DFT results

Compound, Space group, Functional, Theoretical minimum direct band gap [eV]
Ca9(O2)(OH)16, C2/m, DFT (r2SCAN), 3.61